Computed values

optB88-vdW//r²SCAN+rVV10 gives the reaction Hf(NMe2)4 → Hf(NMe2)3* + NMe2* (Hf(NMe2)4 = tetrakis(dimethylamido)hafnium) at a full inhibitor layer of aniline (bound by aniline → C6H6N* + ½ H2; 2.7 per nm²) on bare W(110) (1.48 nm² cell) (remark: not checked against measurements; the inhibitors move aside, over an unknown barrier) a transition-state level, with the zero of energy at the separated reactants of 0.81 eV, an E_TS − E_IS, with the adsorbed state as initial state (IS) of 1.92 eV, a TS energy on the inhibited surface relative to that on the uninhibited surface, each at its best site of 3.77 eV and a reaction energy to the adsorbed products, relative to the separated reactants of -0.32 eV.

transition-state theory on HSE06-D3(BJ)//r²SCAN+rVV10 predicts that H2O adsorbed on a full inhibitor layer of butyltrihydroxysilane (bound by Si(nBu)(OH)3 + H* → SiC4H11O2* + H2O; 2.8 per nm²) on amorphous SiO2 with 4.1 OH per nm² (1.45 nm² cell, gas at 10 Pa) (remark: r2SCAN+rVV10 missed its lab check on layers' densities and losses; one patch of a glass that a learned potential made; the slab has a lower form) has a log10(equilibrium coverage) of the molecularly adsorbed species at 250 °C, as a fraction of sites and with reactions neglected of -5.1.